Simulation summary

Calculations on SrBi2O4 (R-3m) (+4.5% uniaxial strain along [11-20]) with CAM-B3LYP yield a calculated minimum direct band gap of 6.147 eV.
Calculations on SbNO (I212121) with r²SCAN yield a V/N of 19.9 Å³ per atom.
With HSE06, we obtain for TiTa2SiC4 (P3m1) an electronic DOS in a window of about ±0.2 eV centered on the Fermi energy of 0.169 states/eV per atom, a GH of 87.93 GPa, a Young's modulus (Voigt–Reuss–Hill average) of 231.4 GPa, a c11 of 355.5 GPa, a c12 of 133.7 GPa and a c13 of 134.5 GPa.
Calculations on TiNbSe4 (P2/m) with LDA (remark: doubtful: it includes the strain energy of another functional's geometry) yield a formation energy from the elements of -0.98 eV/atom.
With r²SCAN, we obtain for NbCd3 (Pm-3m) a formation energy from the elements of 0.11 eV/atom.
With PBEsol, we obtain for Ag4Au2TaNbSe7S (Pm) a V/N of 27.6 Å³ per atom.
With PBEsol, we obtain for Cd3Zn3S2Se4 (P3m1) (+1.6% uniaxial strain along [1-100]) (remark: without LO-TO splitting) a top zone-centre optical mode of 315 1/cm.
Calculations on Mg3Cd2ZnSe6 (P-4m2) with r²SCAN yield an orientationally averaged effective hole mass (harmonic average) of 0.436 m0.